DFT results

KAu(IO₃)₄ (P1, No. 1)
functional: r2SCAN+rVV10
largest Brillouin figure n⁷p²/ρv: 1315.2 10⁻⁹ m² s/kg
change of the mean refractive index with pressure: 51.13 10⁻³ per GPa
largest stress-optic coefficient: 36.07 per TPa
largest acousto-optic figure of merit for longitudinal sound: 127.8 10⁻¹⁵ s³/kg

Sr4N2HCl (R-3m)
functional: r2SCAN+rVV10
largest Brillouin figure n⁷p²/ρv: 381 10⁻⁹ m² s/kg
change of the mean refractive index with pressure: 10.36 10⁻³ per GPa
largest stress-optic coefficient: 9.11 per TPa
largest acousto-optic figure of merit for longitudinal sound: 9.11 10⁻¹⁵ s³/kg

Rb₃(N₃)F₂ (C2/m, No. 12)
functional: r2SCAN meta-GGA
largest Brillouin figure n⁷p²/ρv: 1184.1 10⁻⁹ m² s/kg

Cs₂Br₃Cl₃ (P2₁/m, No. 11)
functional: r2SCAN+rVV10
largest Brillouin figure n⁷p²/ρv: 1791.1 10⁻⁹ m² s/kg
change of the mean refractive index with pressure: 57.94 10⁻³ per GPa
largest stress-optic coefficient: 133.3 per TPa
largest acousto-optic figure of merit for longitudinal sound: 159.63 10⁻¹⁵ s³/kg